Simulation summary

* Ru2O3 (C2/m, no. 12), lattice parameters set to V2O3 values: PBEsol+DMFT largest lasting moment of a d shell in the paramagnet 0.225 μB, largest instantaneous moment of a d shell 1.435 μB, mass enhancement of the quasiparticles 1.288